Relaxed structures from a DFT study of SiH3SiH2SiH2 adsorbed on Si-terminated NiSi2(111) precovered with 1.7 PF3 per nm²

They can include metastable forms and reference structures, such as a clean host or a free molecule. Learned potentials proposed many of the starting structures, and made any amorphous part.

A slab (F6H7Ni36P2Si75), relaxed in rev-vdW-DF2 with the first 54 atoms held:
126
Lattice="11.5344 0 0 -5.7672 9.9891 0 0 0 30" pbc="T T F"
Si 0 2.22 6
Si 3.845 2.22 6
Si 7.69 2.22 6
Si -1.922 5.55 6
Si 1.922 5.55 6
Si 5.767 5.55 6
Si -3.845 8.879 6
Si 0 8.879 6
Si 3.845 8.879 6
Ni 1.922 1.11 6.785
Ni 5.767 1.11 6.785
Ni 9.612 1.11 6.785
Ni 0 4.44 6.785
Ni 3.845 4.44 6.785
Ni 7.69 4.44 6.785
Ni -1.922 7.769 6.785
Ni 1.922 7.769 6.785
Ni 5.767 7.769 6.785
Si 0 0 7.57
Si 3.845 0 7.57
Si 7.69 0 7.57
Si -1.922 3.33 7.57
Si 1.922 3.33 7.57
Si 5.767 3.33 7.57
Si -3.845 6.659 7.57
Si 0 6.659 7.57
Si 3.845 6.659 7.57
Si 1.922 1.11 9.139
Si 5.767 1.11 9.139
Si 9.612 1.11 9.139
Si 0 4.44 9.139
Si 3.845 4.44 9.139
Si 7.69 4.44 9.139
Si -1.922 7.769 9.139
Si 1.922 7.769 9.139
Si 5.767 7.769 9.139
Ni 0 0 9.924
Ni 3.845 0 9.924
Ni 7.69 0 9.924
Ni -1.922 3.33 9.924
Ni 1.922 3.33 9.924
Ni 5.767 3.33 9.924
Ni -3.845 6.659 9.924
Ni 0 6.659 9.924
Ni 3.845 6.659 9.924
Si 0 2.22 10.709
Si 3.845 2.22 10.709
Si 7.69 2.22 10.709
Si -1.922 5.55 10.709
Si 1.922 5.55 10.709
Si 5.767 5.55 10.709
Si -3.845 8.879 10.709
Si 0 8.879 10.709
Si 3.845 8.879 10.709
Si -1.887 3.312 12.268
Si 1.96 3.309 12.275
Si 5.799 3.308 12.274
Si -3.811 6.643 12.276
Si 0.035 6.643 12.275
Si 3.876 6.641 12.284
Si -5.731 9.968 12.276
Si -1.889 9.97 12.283
Si 1.954 9.969 12.274
Ni 0.037 2.2 13.047
Ni 7.729 2.201 13.044
Ni -1.886 5.53 13.047
Ni 3.882 2.2 13.07
Ni 1.951 5.524 13.059
Ni 5.809 5.523 13.054
Ni -3.809 8.858 13.068
Ni 0.038 8.858 13.071
Ni 3.879 8.869 13.056
Si 1.959 1.089 13.844
Si 5.811 1.091 13.84
Si -1.884 7.746 13.847
Si 9.651 1.098 13.855
Si 0.031 4.413 13.857
Si 3.883 4.422 13.861
Si 7.735 4.415 13.853
Si 1.965 7.745 13.862
Si 5.801 7.745 13.852
Si 0.082 2.174 15.43
Si 7.723 2.176 15.426
Si -1.866 5.549 15.429
Si 1.939 5.497 15.446
Si 5.855 5.494 15.439
Si 3.896 8.891 15.441
Si 3.901 2.199 15.475
Si -3.802 8.841 15.473
Si 0.064 8.843 15.476
Ni 1.969 1.082 16.134
Ni 5.837 1.085 16.125
Ni -1.87 7.731 16.137
Ni 5.806 7.729 16.147
Ni 9.669 1.099 16.164
Ni 0.038 4.399 16.165
Ni 3.898 4.42 16.164
Ni 7.76 4.401 16.16
Ni 1.988 7.731 16.165
Si -1.868 3.299 16.826
Si 3.901 6.628 16.816
Si 1.974 3.293 16.943
Si 5.826 3.296 16.938
Si -3.79 6.628 16.928
Si 0.047 6.63 16.943
Si -5.712 9.957 16.937
Si -1.865 9.961 16.897
Si 1.977 9.965 16.939
Si 4.012 0.044 19.238
P -1.908 3.353 19.245
P 3.949 6.639 19.18
H -4.22 8.018 19.39
H 4.165 1.474 19.671
H -0.526 9.279 19.66
F -1.944 4.763 19.939
F 5.156 5.925 19.889
F 3.996 8.03 19.909
F -0.706 2.703 20.023
F 8.424 2.66 19.982
F 2.754 5.972 19.951
Si -3.66 9.104 20.263
H 1.05 0.162 20.436
H -2.091 7.057 22.095
Si -3.096 8.139 22.324
H -4.29 7.543 22.996
H -2.496 9.158 23.236

A slab (F6H7Ni36P2Si75), relaxed in rev-vdW-DF2 with the first 54 atoms held:
126
Lattice="11.5344 0 0 -5.7672 9.9891 0 0 0 30" pbc="T T F"
Si 0 2.22 6
Si 3.845 2.22 6
Si 7.69 2.22 6
Si -1.922 5.55 6
Si 1.922 5.55 6
Si 5.767 5.55 6
Si -3.845 8.879 6
Si 0 8.879 6
Si 3.845 8.879 6
Ni 1.922 1.11 6.785
Ni 5.767 1.11 6.785
Ni 9.612 1.11 6.785
Ni 0 4.44 6.785
Ni 3.845 4.44 6.785
Ni 7.69 4.44 6.785
Ni -1.922 7.769 6.785
Ni 1.922 7.769 6.785
Ni 5.767 7.769 6.785
Si 0 0 7.57
Si 3.845 0 7.57
Si 7.69 0 7.57
Si -1.922 3.33 7.57
Si 1.922 3.33 7.57
Si 5.767 3.33 7.57
Si -3.845 6.659 7.57
Si 0 6.659 7.57
Si 3.845 6.659 7.57
Si 1.922 1.11 9.139
Si 5.767 1.11 9.139
Si 9.612 1.11 9.139
Si 0 4.44 9.139
Si 3.845 4.44 9.139
Si 7.69 4.44 9.139
Si -1.922 7.769 9.139
Si 1.922 7.769 9.139
Si 5.767 7.769 9.139
Ni 0 0 9.924
Ni 3.845 0 9.924
Ni 7.69 0 9.924
Ni -1.922 3.33 9.924
Ni 1.922 3.33 9.924
Ni 5.767 3.33 9.924
Ni -3.845 6.659 9.924
Ni 0 6.659 9.924
Ni 3.845 6.659 9.924
Si 0 2.22 10.709
Si 3.845 2.22 10.709
Si 7.69 2.22 10.709
Si -1.922 5.55 10.709
Si 1.922 5.55 10.709
Si 5.767 5.55 10.709
Si -3.845 8.879 10.709
Si 0 8.879 10.709
Si 3.845 8.879 10.709
Si -1.89 3.312 12.275
Si 1.958 3.31 12.276
Si 5.801 3.308 12.28
Si -3.812 6.637 12.274
Si 0.034 6.643 12.266
Si 3.88 6.637 12.275
Si -5.736 9.97 12.281
Si -1.888 9.972 12.274
Si 1.955 9.972 12.275
Ni -3.802 8.851 13.049
Ni 0.035 2.209 13.052
Ni 3.882 2.198 13.071
Ni 7.726 2.2 13.073
Ni -1.879 5.534 13.054
Ni 1.952 5.532 13.053
Ni 5.805 5.525 13.07
Ni 0.036 8.857 13.056
Ni 3.872 8.852 13.053
Si 1.954 1.082 13.848
Si 3.875 4.421 13.838
Si 7.737 4.422 13.84
Si 5.805 7.752 13.849
Si 5.806 1.083 13.85
Si 9.656 1.083 13.855
Si 0.038 4.423 13.857
Si -1.879 7.747 13.855
Si 1.954 7.746 13.859
Si 0.051 2.224 15.437
Si -1.865 5.519 15.438
Si 1.977 5.518 15.44
Si -3.762 8.826 15.431
Si 3.868 8.828 15.437
Si 0.056 8.854 15.439
Si 3.885 2.179 15.475
Si 7.753 2.182 15.475
Si 5.822 5.519 15.469
Ni 1.956 1.061 16.145
Ni 5.819 1.067 16.14
Ni 3.881 4.413 16.119
Ni 7.767 4.416 16.122
Ni 5.82 7.748 16.15
Ni 9.68 1.065 16.157
Ni 0.054 4.42 16.168
Ni -1.857 7.736 16.165
Ni 1.968 7.736 16.17
Si -5.713 9.953 16.825
Si -1.872 3.292 16.925
Si 1.978 3.288 16.918
Si 5.82 3.303 16.892
Si -3.799 6.628 16.906
Si 0.057 6.631 16.873
Si 3.905 6.622 16.917
Si -1.872 9.965 16.92
Si 1.973 9.966 16.924
Si 5.874 3.506 19.229
P 5.809 9.89 19.194
H 2.401 5.478 19.343
H 3.357 1.591 19.435
H 6.072 4.967 19.523
H 7.075 2.759 19.731
P -1.87 5.739 19.75
F 4.643 9.108 19.89
F -4.489 9.247 19.908
F -0.043 1.266 19.961
Si 3.882 2.748 20.232
H 0.898 3.874 20.386
Si 2.273 4.456 20.427
F -3.043 6.604 20.404
F -0.659 6.479 20.486
F -1.976 4.488 20.737
H 4.194 2.228 21.603
H 2.467 5.142 21.742

A slab (F6H7Ni36P2Si75), relaxed in rev-vdW-DF2 with the first 54 atoms held:
126
Lattice="11.5344 0 0 -5.7672 9.9891 0 0 0 30" pbc="T T F"
Si 0 2.22 6
Si 3.845 2.22 6
Si 7.69 2.22 6
Si -1.922 5.55 6
Si 1.922 5.55 6
Si 5.767 5.55 6
Si -3.845 8.879 6
Si 0 8.879 6
Si 3.845 8.879 6
Ni 1.922 1.11 6.785
Ni 5.767 1.11 6.785
Ni 9.612 1.11 6.785
Ni 0 4.44 6.785
Ni 3.845 4.44 6.785
Ni 7.69 4.44 6.785
Ni -1.922 7.769 6.785
Ni 1.922 7.769 6.785
Ni 5.767 7.769 6.785
Si 0 0 7.57
Si 3.845 0 7.57
Si 7.69 0 7.57
Si -1.922 3.33 7.57
Si 1.922 3.33 7.57
Si 5.767 3.33 7.57
Si -3.845 6.659 7.57
Si 0 6.659 7.57
Si 3.845 6.659 7.57
Si 1.922 1.11 9.139
Si 5.767 1.11 9.139
Si 9.612 1.11 9.139
Si 0 4.44 9.139
Si 3.845 4.44 9.139
Si 7.69 4.44 9.139
Si -1.922 7.769 9.139
Si 1.922 7.769 9.139
Si 5.767 7.769 9.139
Ni 0 0 9.924
Ni 3.845 0 9.924
Ni 7.69 0 9.924
Ni -1.922 3.33 9.924
Ni 1.922 3.33 9.924
Ni 5.767 3.33 9.924
Ni -3.845 6.659 9.924
Ni 0 6.659 9.924
Ni 3.845 6.659 9.924
Si 0 2.22 10.709
Si 3.845 2.22 10.709
Si 7.69 2.22 10.709
Si -1.922 5.55 10.709
Si 1.922 5.55 10.709
Si 5.767 5.55 10.709
Si -3.845 8.879 10.709
Si 0 8.879 10.709
Si 3.845 8.879 10.709
Si -1.89 3.31 12.275
Si 1.959 3.31 12.276
Si 5.801 3.31 12.282
Si -3.814 6.638 12.275
Si 0.033 6.64 12.266
Si 3.88 6.637 12.276
Si -5.732 9.969 12.279
Si -1.889 9.972 12.275
Si 1.955 9.971 12.275
Ni 0.039 2.207 13.049
Ni -1.883 5.534 13.05
Ni 0.033 8.853 13.05
Ni 3.876 8.851 13.049
Ni 3.88 2.2 13.075
Ni 7.726 2.199 13.07
Ni 1.953 5.531 13.055
Ni 5.801 5.528 13.075
Ni -3.8 8.853 13.055
Si 5.806 1.08 13.842
Si 0.035 4.421 13.848
Si 3.875 4.421 13.842
Si 7.735 4.421 13.842
Si 1.955 7.748 13.848
Si 1.955 1.083 13.857
Si 9.659 1.083 13.852
Si -1.879 7.744 13.859
Si 5.807 7.754 13.857
Si 0.061 2.219 15.433
Si -1.868 5.519 15.432
Si 1.979 5.517 15.444
Si -3.757 8.828 15.441
Si 0.053 8.847 15.432
Si 3.877 8.827 15.434
Si 3.891 2.182 15.48
Si 7.755 2.182 15.47
Si 5.823 5.527 15.479
Ni 5.824 1.058 16.125
Ni 0.051 4.413 16.148
Ni 3.886 4.415 16.125
Ni 7.763 4.416 16.124
Ni 1.971 7.739 16.147
Ni 1.965 1.063 16.161
Ni 9.684 1.068 16.152
Ni -1.857 7.732 16.171
Ni 5.829 7.754 16.159
Si -5.713 9.957 16.831
Si -1.871 3.296 16.909
Si 1.976 3.293 16.934
Si 5.832 3.293 16.889
Si -3.793 6.619 16.923
Si 0.058 6.626 16.874
Si 3.903 6.631 16.933
Si -1.862 9.964 16.923
Si 1.977 9.961 16.909
Si 5.794 3.324 19.237
P -5.741 9.944 19.207
P 1.775 5.649 19.389
H 4.535 2.638 19.678
H 5.751 4.76 19.668
H 7.726 0.846 19.779
H 8.907 2.962 19.816
F 0.011 1.339 19.944
F -4.546 9.25 19.949
F 4.582 9.24 19.91
F 0.503 5.006 20.118
F 1.709 7.08 20.102
Si 7.642 2.273 20.238
F 2.88 5.014 20.359
Si 7.436 2.343 22.574
H 6.186 1.641 22.988
H 7.368 3.763 23.029
H 8.604 1.68 23.227

A slab (F6H7Ni36P2Si75), relaxed in rev-vdW-DF2 with the first 54 atoms held:
126
Lattice="11.5344 0 0 -5.7672 9.9891 0 0 0 30" pbc="T T F"
Si 0 2.22 6
Si 3.845 2.22 6
Si 7.69 2.22 6
Si -1.922 5.55 6
Si 1.922 5.55 6
Si 5.767 5.55 6
Si -3.845 8.879 6
Si 0 8.879 6
Si 3.845 8.879 6
Ni 1.922 1.11 6.785
Ni 5.767 1.11 6.785
Ni 9.612 1.11 6.785
Ni 0 4.44 6.785
Ni 3.845 4.44 6.785
Ni 7.69 4.44 6.785
Ni -1.922 7.769 6.785
Ni 1.922 7.769 6.785
Ni 5.767 7.769 6.785
Si 0 0 7.57
Si 3.845 0 7.57
Si 7.69 0 7.57
Si -1.922 3.33 7.57
Si 1.922 3.33 7.57
Si 5.767 3.33 7.57
Si -3.845 6.659 7.57
Si 0 6.659 7.57
Si 3.845 6.659 7.57
Si 1.922 1.11 9.139
Si 5.767 1.11 9.139
Si 9.612 1.11 9.139
Si 0 4.44 9.139
Si 3.845 4.44 9.139
Si 7.69 4.44 9.139
Si -1.922 7.769 9.139
Si 1.922 7.769 9.139
Si 5.767 7.769 9.139
Ni 0 0 9.924
Ni 3.845 0 9.924
Ni 7.69 0 9.924
Ni -1.922 3.33 9.924
Ni 1.922 3.33 9.924
Ni 5.767 3.33 9.924
Ni -3.845 6.659 9.924
Ni 0 6.659 9.924
Ni 3.845 6.659 9.924
Si 0 2.22 10.709
Si 3.845 2.22 10.709
Si 7.69 2.22 10.709
Si -1.922 5.55 10.709
Si 1.922 5.55 10.709
Si 5.767 5.55 10.709
Si -3.845 8.879 10.709
Si 0 8.879 10.709
Si 3.845 8.879 10.709
Si -1.891 3.311 12.275
Si 1.958 3.311 12.274
Si 5.8 3.311 12.281
Si -3.813 6.638 12.275
Si 0.032 6.641 12.264
Si 3.88 6.638 12.274
Si -5.733 9.97 12.281
Si -1.889 9.972 12.275
Si 1.955 9.971 12.275
Ni 0.038 2.209 13.052
Ni 3.881 2.199 13.073
Ni 7.724 2.2 13.07
Ni -1.883 5.533 13.055
Ni 1.952 5.532 13.053
Ni 5.803 5.528 13.074
Ni -3.801 8.854 13.056
Ni 0.035 8.854 13.053
Ni 3.874 8.852 13.052
Si 5.806 1.081 13.842
Si 9.657 1.084 13.848
Si 3.875 4.422 13.84
Si 7.734 4.421 13.844
Si 1.955 1.084 13.856
Si 0.037 4.423 13.855
Si -1.879 7.745 13.857
Si 1.955 7.745 13.855
Si 5.806 7.753 13.856
Si 0.058 2.225 15.434
Si -1.87 5.518 15.437
Si 1.978 5.518 15.436
Si -3.757 8.829 15.44
Si 0.054 8.85 15.434
Si 3.873 8.826 15.434
Si 3.893 2.183 15.473
Si 7.756 2.184 15.47
Si 5.823 5.527 15.475
Ni 5.826 1.061 16.128
Ni 9.685 1.069 16.146
Ni 3.882 4.418 16.126
Ni 7.761 4.416 16.131
Ni 1.964 1.07 16.16
Ni 0.054 4.419 16.168
Ni -1.857 7.734 16.171
Ni 1.969 7.734 16.167
Ni 5.825 7.754 16.16
Si -5.712 9.958 16.825
Si -1.873 3.294 16.916
Si 1.98 3.298 16.921
Si 5.824 3.297 16.888
Si -3.795 6.621 16.924
Si 0.055 6.627 16.863
Si 3.902 6.626 16.923
Si -1.865 9.968 16.918
Si 1.979 9.965 16.908
Si 5.711 3.336 19.232
P 5.778 9.953 19.201
H 8.028 1.169 19.531
H 4.475 2.581 19.633
H 5.559 4.764 19.672
F -0.048 1.35 19.935
F 0.077 9.026 19.886
F 4.578 9.222 19.903
F -4.553 9.292 19.957
H 8.736 3.381 20.22
Si 7.602 2.402 20.272
P -0.276 7.516 20.269
F -1.862 7.667 20.284
F -0.043 7.654 21.842
H 5.966 0.881 22.528
Si 7.116 1.831 22.495
H 8.294 1.189 23.153
H 6.749 3.058 23.264

A slab (F6H7Ni36P2Si75), relaxed in rev-vdW-DF2 with the first 54 atoms held:
126
Lattice="11.5344 0 0 -5.7672 9.9891 0 0 0 30" pbc="T T F"
Si 0 2.22 6
Si 3.845 2.22 6
Si 7.69 2.22 6
Si -1.922 5.55 6
Si 1.922 5.55 6
Si 5.767 5.55 6
Si -3.845 8.879 6
Si 0 8.879 6
Si 3.845 8.879 6
Ni 1.922 1.11 6.785
Ni 5.767 1.11 6.785
Ni 9.612 1.11 6.785
Ni 0 4.44 6.785
Ni 3.845 4.44 6.785
Ni 7.69 4.44 6.785
Ni -1.922 7.769 6.785
Ni 1.922 7.769 6.785
Ni 5.767 7.769 6.785
Si 0 0 7.57
Si 3.845 0 7.57
Si 7.69 0 7.57
Si -1.922 3.33 7.57
Si 1.922 3.33 7.57
Si 5.767 3.33 7.57
Si -3.845 6.659 7.57
Si 0 6.659 7.57
Si 3.845 6.659 7.57
Si 1.922 1.11 9.139
Si 5.767 1.11 9.139
Si 9.612 1.11 9.139
Si 0 4.44 9.139
Si 3.845 4.44 9.139
Si 7.69 4.44 9.139
Si -1.922 7.769 9.139
Si 1.922 7.769 9.139
Si 5.767 7.769 9.139
Ni 0 0 9.924
Ni 3.845 0 9.924
Ni 7.69 0 9.924
Ni -1.922 3.33 9.924
Ni 1.922 3.33 9.924
Ni 5.767 3.33 9.924
Ni -3.845 6.659 9.924
Ni 0 6.659 9.924
Ni 3.845 6.659 9.924
Si 0 2.22 10.709
Si 3.845 2.22 10.709
Si 7.69 2.22 10.709
Si -1.922 5.55 10.709
Si 1.922 5.55 10.709
Si 5.767 5.55 10.709
Si -3.845 8.879 10.709
Si 0 8.879 10.709
Si 3.845 8.879 10.709
Si -1.891 3.311 12.274
Si 1.959 3.311 12.273
Si 5.801 3.312 12.281
Si -3.814 6.639 12.276
Si 0.03 6.64 12.265
Si 3.879 6.637 12.274
Si -5.734 9.97 12.281
Si -1.888 9.973 12.276
Si 1.954 9.97 12.276
Ni 0.039 2.211 13.049
Ni 3.882 2.202 13.072
Ni 7.726 2.199 13.069
Ni -1.886 5.531 13.056
Ni 1.952 5.532 13.052
Ni 5.803 5.528 13.074
Ni -3.801 8.856 13.056
Ni 0.034 8.851 13.054
Ni 3.872 8.851 13.052
Si 5.805 1.08 13.838
Si 9.659 1.084 13.846
Si 3.874 4.423 13.842
Si 7.732 4.42 13.848
Si 1.956 1.087 13.853
Si 0.036 4.425 13.857
Si -1.881 7.744 13.858
Si 1.955 7.744 13.856
Si 5.806 7.754 13.855
Si 0.06 2.227 15.431
Si -1.874 5.516 15.438
Si 1.976 5.518 15.437
Si -3.759 8.831 15.44
Si 0.054 8.849 15.438
Si 3.869 8.824 15.435
Si 3.896 2.187 15.472
Si 7.757 2.179 15.47
Si 5.822 5.527 15.476
Ni 5.826 1.06 16.119
Ni 9.691 1.066 16.142
Ni 3.883 4.42 16.127
Ni 7.757 4.41 16.138
Ni 1.967 1.073 16.156
Ni 0.051 4.42 16.17
Ni -1.861 7.731 16.171
Ni 1.967 7.731 16.168
Ni 5.824 7.753 16.159
Si -5.711 9.959 16.822
Si -1.873 3.287 16.912
Si 1.978 3.299 16.922
Si 5.82 3.293 16.895
Si -3.798 6.62 16.921
Si 0.054 6.63 16.869
Si 3.901 6.626 16.926
Si -1.865 9.969 16.916
Si 1.982 9.966 16.913
Si 5.646 3.252 19.236
P -5.638 9.938 19.19
H -0.153 9.25 19.323
H 8.551 1.959 19.421
H 4.281 2.711 19.56
H 5.728 4.663 19.743
F 0.148 1.324 19.942
F -2.184 5.335 19.935
F -4.4 9.241 19.856
F 4.731 9.221 19.958
Si 7.288 1.877 20.224
F -0.059 4.287 20.314
P -0.682 5.752 20.28
Si 0.769 9.643 20.434
H 1.91 8.677 20.47
H 7.603 2.393 21.596
H 0.01 9.522 21.719
F -0.879 5.929 21.853
